Computed values

DFT-PBEsol gives L10 FePt [P4/mmm] a resistivity ρ at 300 K of 4 micro-ohm cm.